First-principles data

1. cubic ordered Mg0.75Zn0.25Po [#215]: r²SCAN+rVV10 enthalpy of formation -0.60 eV atom⁻¹